formula; space group; case; theory; remark; result
formation of the SiClBr2⁺/Cl⁻ ion pair in electron collisions with free SiCl2Br2 molecules; -; -; ωB97M-V//ωB97X-D3(BJ); not checked against measurements; thermochemical reaction threshold ΔE(0 K) 8.64 eV
substrate-free HfO2 film 6 cation layers thick, cut parallel to the (110) plane of the tetragonal P42/nmc crystal; -; Miller indices referred to a 3.6 × 3.6 × 5.2 Å cell, under -3% biaxial strain, clean surfaces; PBEsol on r2SCAN+rVV10 geometries; "not checked against measurements; it may have no barrier to the lower form; only metastable"; "specific surface energy (mean of both faces, relative to the equally strained crystal) 1.70 J m⁻²; ΔE vs. unstrained bulk m-phase (P21/c) 657.4 meV per cation; magnitude of the vacuum-level step across the film 0.00 eV"
surface reaction NH* + O* → OH* + N* on the Al/Ir-terminated IrAl(110) surface; -; -; harmonic transition-state theory on RPBE//rev-vdW-DF2; -; "base-10 logarithm of the per-site forward rate constant in s⁻¹ at 200 °C and unit coverages -2.6; base-10 logarithm of the per-site forward rate constant in s⁻¹ at 300 °C and unit coverages 0.1; base-10 logarithm of the per-site forward rate constant in s⁻¹ at 400 °C and unit coverages 2.1; log10 k_b (s⁻¹ per site, unit coverages) at 300 °C 6.9"
adsorbate-free InP(110); -; "reaction SiH4(g) → SiH3* + H* (dissociative adsorption; SiH3 goes to the P atom and H to the In atom) at two top atoms that surface each other across a trough (bare In and bare P), computational cell spanning 1.47 nm^2"; r2SCAN+rVV10; -; "d_Si–P (newly formed bond, final state) 2.25 Å; d_H–In (newly formed bond, final state) 1.74 Å"
InGaZnO4 (amorphous); -; "O atom (bonded to 3 Ga; 2.81 Å from the defect) at interstitial H (charge -1; as a hydroxyl; nearest metals Zn at 2.4 Å, Ga at 2.5 Å, Ga at 2.5 Å, In at 2.7 Å and Zn at 3.2 Å)"; r2SCAN; "not checked against measurements; a learned potential made the glass; metals trap two of the electrons, and in HSE06 such forms are almost never as stable as charge +1; includes a lasting rearrangement of the glass; without the cell's charged background, about 0.2 eV higher per unit of positive charge; with the core hole its sign may differ"; "O 1s binding energy shift without final-state effects, relative to the O average in the defect-free film 0.00 eV; initial-state oxygen 1s core-electron binding energy minus that of the same atom without the defect -0.04 eV"
CuAl2; I4/mcm; Co on Al's site; RPBE + defect scattering theory; "not checked against measurements; it's magnetic in only some functionals"; Δρ_0,avg/c in the dilute limit 10.1 μΩ cm per at.%
gaseous GeHMe; -; name: hydrido(methyl)germanium; binary-encounter-Bethe (BEB) theory on Hartree-Fock orbitals with an ωB97M-V threshold; not checked against measurements; "total ionisation cross section σ_ion for 70 eV electrons 7.43 Å²; total ionisation cross section σ_ion for 100 eV electrons 6.89 Å²; total ionisation cross section σ_ion for 200 eV electrons 5.10 Å²; total ionisation cross section σ_ion for 500 eV electrons 2.84 Å²; total ionisation cross section σ_ion for 1000 eV electrons 1.68 Å²"
bare W(110) surface; -; "reaction C3H7Si* → C3H7* + Si* at a full inhibitor layer of trichloro(propyl)silane (bound by Si(nPr)Cl3 → SiC3H7* + 3 Cl*; 1.3 per nm²), 1.48 nm² periodic slab model"; rev-vdW-DF2//r2SCAN+rVV10; "r2SCAN+rVV10 missed its lab check on layers' densities and losses; the products may lie far above their lowest places"; energy change of reaction, with the products still adsorbed 1.24 eV
(La, Ta) co-doped monoclinic ZrO2 (P21/c) with 6.25% La and 6.25% Ta on the cation sites; -; fully relaxed Zr28La2Ta2O64 supercell, one special quasi-random structure; r2SCAN+rVV10; -; "average effective coordination number of O 3.3; average bond distance of O to its bonded neighbors 2.143 Å"
AlBrCl2 adspecies on the Al termination of Al3Ti(110); -; -; optB88-vdW//rev-vdW-DF2; the same calculation in rev-vdW-DF2 missed its lab check on binding energies; "adsorption Gibbs free energy ΔG_ads(T, p) at T = 200 °C and p = 10 Pa, harmonic approximation -0.78 eV; adsorption Gibbs free energy ΔG_ads(T, p) at T = 300 °C and p = 10 Pa, harmonic approximation -0.52 eV; adsorption Gibbs free energy ΔG_ads(T, p) at T = 400 °C and p = 10 Pa, harmonic approximation -0.26 eV"
the second transition state in the aqueous cleavage of the Si-N bond of Si(NHSiH3)2F-NHSiH3 (a cluster model of silicon nitride) by OH⁻; -; "3 further explicit waters, etchant at 1 mol/L, associative path; at this point: H transfer"; ωB97M-V/SMD//B3LYP-D4; -; "Wiberg bond order (WBO) of the silicon–nitrogen bond to the leaving group 0.50; net atomic charge of the silicon centre from intrinsic atomic orbitals 1.77 e; charge of the departing N atom in the intrinsic atomic orbital basis -1.04 e"
amorphous Ga-Zn oxide (Ga:Zn = 1:1); -; "O atom (bonded to 2 Ga and 2 Zn; 3.48 Å from the defect) at interstitial H (charge -1; as a hydroxyl; nearest metals Ga at 2.4 Å, Ga at 2.5 Å, Zn at 2.5 Å, Ga at 2.7 Å and Ga at 2.9 Å)"; HSE06 on r2SCAN geometries; "such values missed their lab check; a learned potential made the glass; metals trap two of the electrons, and in HSE06 such forms are almost never as stable as charge +1; includes a lasting rearrangement of the glass"; ¹⁷O C_Q -4.29 MHz
a-Si3N4 surface bearing 4.3 NH2 groups and 4.3 NH groups per nm²; -; reaction CF3COOH → O2CCF3* + H* (opening one of the surface's Si-N bonds), 1.16 nm² periodic slab model; ωB97M-V//r2SCAN+rVV10; "r2SCAN+rVV10 missed its lab check on barriers; its edge-sharing tetrahedra may be unusually reactive; one patch of a glass that a learned potential made; the slab has a lower form"; "activation energy E_a referenced to the adsorbed state -0.01 eV; energy of the transition state with respect to the separated reactants -0.93 eV; largest barrier from a minimum on the path itself 0.37 eV"
O interstitial in an amorphous In-Ga mixed oxide (In:Ga = 1:2 by moles of metal); -; peroxo site, q = 0 geometry: d(O–Ga) = 1.95 Å, d(O–In) = 2.20 Å, d(O′–Ga) = 2.02 Å, d(O′–In) = 2.17 Å; r2SCAN; "a learned potential made the glass; not checked against measurements, and a related check on crystals missed; one site in one model"; (0/2-) level relative to the valence band maximum 0.98 eV
wz-ZnO with Mg on 50% of all cation sites, ordered into alternate cation layers along c; -; stress-free Zn24Mg24O48 supercell, coherent polarization reversal via the layered hexagonal structure; r2SCAN; not checked against measurements; "switching barrier E_b 39.7 meV per formula unit; energy of the switched state relative to the initial state, with the dopant sites unchanged 0.0 meV per formula unit"
third transition state in the aqueous cleavage of the Si-O bond of Si(OH)3-OC2H5 (a cluster model of deposited SiO2) by HF2⁻; -; "3 further explicit waters, etchant at 1 mol/L, associative path; at this point: Si-O breaks"; B3LYP-D4/C-PCM; -; "Si(central)–O(leaving) bond length 2.249 Å; magnitude of the imaginary wavenumber 125 cm-1"